Computed values

Task: estimate the r2SCAN with HSE06 band edges result for an iridium atom occupying a germanium lattice site in rutile GeO$_{2}$ (remark: such peaks were too low in GaN).
Answer: emission peak if radiative (electron capture at charge +1) 1.43 eV